Calculated properties

gas-phase ligand exchange via proton transfer AlH(CH3)2 + CH3C(O)OH → Al(CH3C(O)O)(CH3)2 + H2 by ωB97X-D3(BJ) -> ΔSr(T = 298 K, P = 1 bar) -67.9 J/(mol K), zero-point vibrational energy contribution to the heat of reaction -13.6 kJ mol⁻¹
baddeleyite-type hafnia, Ta_Hf-H_i associate, net charge 0 e by r2SCAN -> O Bader charge averaged over 2 atoms located 1.9 Å from the center of the defect -1.29 e, QTAIM charge of a single O atom 2.0 Å away from the defect centre -1.25 e, QTAIM charge of a single O atom 2.1 Å away from the defect centre -1.33 e, QTAIM charge of a single Hf atom 2.7 Å away from the defect centre 2.65 e, QTAIM charge of a single O atom 2.8 Å away from the defect centre -1.27 e, QTAIM charge of a single O atom 2.9 Å away from the defect centre -1.34 e
reaction Ru(CH2CHCHCH2)(PhEt)* + O* → Ru(CH2CHCHCH)(PhEt)* + OH* on Ru(0001) precovered with 5.0 O per nm², 1.59 nm² cell, PhEt: ethylbenzene by r2SCAN+rVV10//rev-vdW-DF2 (remark: the same calculation in rev-vdW-DF2 missed its lab check on clean surfaces' barriers; the clean surface's cell may differ in width) -> difference in gas-referenced transition-state energy between the covered and clean surfaces (covered − clean) 1.36 eV
reaction Ir(C2H4)2(acac)* → Ir(C2H4)(acac)* + C2H4* on Ir(111) precovered with 15.5 Zn per nm², 1.61 nm² cell, acac: acetylacetonate by harmonic transition-state theory on optB88-vdW//rev-vdW-DF2 (remark: the same calculation in rev-vdW-DF2 missed its lab check on clean surfaces' barriers; may be too fast, as any rise to the separated fragments isn't counted) -> log10 of the forward rate constant in s⁻¹ at 200 °C 5.9, log10 of the forward rate constant in s⁻¹ at 300 °C 7.4, log10 of the forward rate constant in s⁻¹ at 400 °C 8.5, log10 of the fraction of gas-phase collisions with the surface that lead to reaction at 300 °C -2.0
the product complex of the gas-phase ligand exchange Mo((CH3)3CN)2(N(CH3)2)2 + SiH2Cl2 → MoH((CH3)3CN)2(N(CH3)2) + SiHCl2N(CH3)2, singlet by PBE0-D3(BJ)//ωB97X-D3(BJ) (remark: not checked against measurements) -> ΔH(298 K) relative to separated reactants -63.4 kJ mol⁻¹
vacant O site in amorphous Al–Sn–Zn oxide (Al:Sn:Zn = 1:2:4), electron chemical potential at the CBM, 12 sampled sites that can bind excess electrons by DD-PBE0 (remark: a learned potential made the glass; not checked against measurements) -> sites stable in the 0 charge state, as a share of all sites 100 %
Mo at the Σ9 (114)[1-10] symmetric tilt grain boundary in bcc W, occupying W lattice sites, 2.35 solutes per nm² by r2SCAN + Landauer transport (remark: this method missed its lab check on pure metals' clean boundaries; may not be converged) -> ΔRA relative to the clean boundary 0 fΩ m², resistance-area product 1.33 fΩ m², electron reflection coefficient R (mean) 53.6 %, Landauer G/A 0.4036 ×10¹⁵ S/m²
SiO2 film on the Si(110) substrate, Si atom (bonded to 1 O at 1.72 Å, 1 H at 1.73 Å and 3 Si at 2.32 to 2.36 Å; bonded to the added H; 1.2 Å into the Si from the interface) at interstitial H (charge -1; 2.6 Å into the Si from the interface) in a stack by HSE06 ΔSCF (remark: atoms' shifts narrowly missed their lab check; one small model of the interface; the frozen core made Si's shifts 12% too large in test molecules) -> Si 2p CLS vs. the average BE inside defect-free Si -0.24 eV
reaction Al(CH3CH(CH2)CH3)3* → Al(CH3CH(CH2)CH3)2* + CH3CH(CH2)CH3* on Al/Cu-terminated η2-CuAl(001) (axes b < c < a) by r2SCAN+rVV10//rev-vdW-DF2 (remark: this method puts whole depositions too far uphill; a pose with a barely broken bond is lower) -> energy of reaction with all species adsorbed separately -0.46 eV
product complex of the vapor-phase ligand redistribution TiF4 + GeH4 → TiHF3 + GeH3F, multiplicity = 1 by PBE0-D3(BJ)//ωB97X-D3(BJ) (remark: not checked against measurements) -> ΔH(298 K) relative to separated reactants 111.5 kJ mol⁻¹
the reaction PtF5* → PtF4* + F* on Pt(111) by rev-vdW-DF2 (remark: this method puts whole depositions too far uphill) -> energy of reaction with all species adsorbed separately -0.47 eV
amorphous mixed oxide of indium, gallium and zinc in the atomic proportions 3:1:1, O atom (bonded to 3 In; 2.08 Å from the defect) at an O vacancy holding two H (charge +2; as one H on metal and a hydroxyl; the missing O was bonded to 1 In and 2 Ga; nearest metals Ga at 1.9 Å, Ga at 2.2 Å, In at 2.8 Å, In at 3.4 Å and In at 3.5 Å) by HSE06 on r2SCAN geometries (remark: such values missed their lab check; a learned potential made the glass) -> electric quadrupole coupling constant C_Q of the O-17 nucleus 3.58 MHz
indium phosphide, Pt_In center, charge +1, spin 1, about Cs symmetry, nucleus: P with 1 Pt at 2.32 Å and 3 In at 2.61 to 2.64 Å, 2.32 Å from the atom with the most spin by r2SCAN on HSE06 geometries (remark: the ground state is unsure) -> net unpaired spin inside the atomic Voronoi polyhedron 0.100 electrons
the reaction CH3OH* → CH2OH* + H* on Rh(111) precovered with 1.3 hfac per nm², 1.57 nm² cell, hfac: hexafluoroacetylacetonate by harmonic transition-state theory on RPBE//rev-vdW-DF2 (remark: any barrier to entering the layer is left out) -> log10 of the reactive sticking coefficient at 300 °C, neglecting site blocking by the layer -9.0
the aqueous conversion of [Hf(C4H2O4)(OH)2(H2O)5] (dodecahedral, singlet, ligand bound by 1 carboxyl O) to [Hf(C4H3O4)(OH)3(H2O)2] (octahedral, singlet, ligand bound by 1 carboxyl O, protonated at carboxyl O), balanced by liquid water; ligand, in any protonation state: maleate by r2SCAN-D4/SMD//B3LYP-D4 with no outer waters (remark: not checked against measurements) -> standard Gibbs free energy change at 25 °C -9.3 kJ mol⁻¹
Ru occupying Si sites at the (211) twin boundary of C11b MoSi2, 1 solute atom per 0.85 nm² by r2SCAN (remark: not checked against measurements; may not be fully relaxed) -> ΔW_sep per solute atom (Rice-Wang), solute at the most stable site of either fracture surface, negative for embrittlement -0.11 eV, solute-induced change in work of separation, with the solute at its most stable site on either fracture surface -0.02 J/m², segregation energy at the free surface for the solute in its preferred site on either fracture surface, zero at a substitutional site in bulk MoSi2 (negative = segregates) -2.94 eV